Calculated properties

With PBEsol, we obtain for Zn4Pb2Se4TeS in Cm an enthalpy of formation of -0.47 eV/atom.

With optB88-vdW, we obtain for TaMoW2 in Fm-3m a V/N of 16.5 Å3/atom.

With PBEsol, we obtain for Ti6PtGa in Pm-3 a Poisson's ratio (Hill) of 0.317, a polycrystalline longitudinal sound velocity of 5.552 km/s, a transverse sound velocity vt of the polycrystalline aggregate of 2.876 km/s and a Debye temperature from elastic constants of 383.9 K.

With PET-OMAD-S (machine-learned potential), we obtain for ScYN2 in P2/m an enthalpy of formation of -1.94 eV/atom.

Calculations on Ni3Al2Si in P4/mmm with HSE12 yield a calculated bandgap energy of 0.00 eV.

With PBEsol, we obtain for Ca4SeTe3 in Cmmm (+3% uniaxial strain along [010]) a calculated smallest direct gap of 1.409 eV.

Calculations on gamma-germanium nitride (-1% uniaxial strain along [001]) with Hartree-Fock yield a V/N of 9.6 Å3/atom.

Calculations on TiPtS2Se2 in P-3m1 (at 6 GPa) with GFN1-xTB (tight binding) (remark: doubtful: it relaxed to a cell whose proportions differ from the given one's by over 8%) yield a calculated bandgap energy of 0.00 eV.

Calculations on Li2BaGeO4 in I-42m with rigid-ion Morse (force field) yield a V/N of 13.0 Å3/atom.

Calculations on Nb2AuC in R-3m with PBEsol yield a minimum optical phonon frequency ω_min at the Γ point (imaginary modes negative) of 77.60 1/cm, a phonon contribution to the basal-plane electrical resistivity at 300 K of 20.21 μΩ-cm, a ρc (phonon-limited, 300 K) of 32.51 μΩ-cm, an electron-phonon coupling strength λ of 0.574 and a mean free path le of conduction electrons at 300 K of 5.309 nm.

With PBEsol, we obtain for KNaNb2O6 in Pm (-1.5% biaxial strain in the (001) plane) a strain energy per atom of 3.955 meV per atom and an average in-plane normal stress (+ tensile, − compressive) of -3.423 GPa.

Calculations on Y3ScO6 in R-3 (+2% uniaxial strain along [11-20]) with HSE06 yield a calculated smallest direct gap of 6.182 eV.